DFT results

Formula  Space group  Theory  Remark  Calculated energy gap [eV]
C8H16CuN8Pt  P-1  HSE06  -  3.9
C4H8Br2O2Zn  P21/c  HSE06  -  5.9
SrMgRh  I4/mmm, No. 139  r2SCAN  -  0.0
BeSnCl₄  Pmn2₁, No. 31  r2SCAN+rVV10  -  3.4
CaSb  P-62m, No. 189  HSE06  -  0.0
CdZnS2  Cm  HSE06  -  2.5
NaTl₂ScCl₆  P2₁/c, No. 14  HSE06  -  4.7
CaNb2O6  Pbcn  HSE06  -  5.3
Tl₂UBr₂Cl₄  C2/m, No. 12  HSE06  -  3.1
NaPb₂NpO₆  P2₁/c, No. 14  HSE06  -  2.4
Ti₄MnCu₃  P4/mmm, No. 123  r2SCAN  -  0.0
Na2MnInCl6  R3  HSE06  -  0.4
Pb2Cu3O2(NO3)2(SeO3)2  Cmc21  HSE06  -  3.4
Li₂FeGeO₄  Pmn2₁, No. 31  r2SCAN+U  -  2.2
SrAgBr2Cl  P21/m  HSE06  -  3.5
KCu7CdO2(SeO3)2Cl9  C2/m  HSE06  -  2.9
Rb3ReO5  P3121  r2SCAN  -  3.2
NpSbTe  P4/nmm, No. 129  HSE06  -  0.0
Cs₃ErSc₂Te₆  C2/m, No. 12  r2SCAN+rVV10  4f levels left out  1.2
Ni₂InSi  P6₃/mmc, No. 194  r2SCAN  -  0.0
DyAcPdTe₃  P2₁/m, No. 11  HSE06  4f levels left out  0.2
KAg₅Cl₈  P-1, No. 2  HSE06  -  0.6
BaRu4B4  P42/n  r2SCAN  -  0.0
La₅Ga₂Al  I4/mcm, No. 140  r2SCAN  -  0.0